DFT results

Calculations on KHg₃F₇ [C2/m, No. 12] with DFT-HSE06 yield a calculated electronic band gap of 2.94 eV. Calculations on Zn2(O2)F4 [Cm] with r2SCAN+rVV10 yield a calculated electronic band gap of 2.67 eV. With DFT-HSE06, we obtain for CaSn₃Te₄ [Cmmm, No. 65] a calculated electronic band gap of 0.38 eV. Calculations on KDyMgCl₆ [P3̄1c, No. 163] with DFT-HSE06 (remark: 4f levels left out) yield a calculated electronic band gap of 6.76 eV. Calculations on La₂Pt₄InSn₃ [P4̄m2, No. 115] with DFT-r2SCAN yield a calculated electronic band gap of 0.00 eV. Calculations on Cu₃Ga₂(SeO₃)₆ [P2₁/c, No. 14] with DFT-r2SCAN yield a calculated electronic band gap of 1.22 eV. Calculations on La₂GeS [I4₁/amd, No. 141] with DFT-HSE06 yield a calculated electronic band gap of 0.00 eV. With DFT-HSE06, we obtain for ScGeSe [P4/nmm, No. 129] a calculated electronic band gap of 0.00 eV.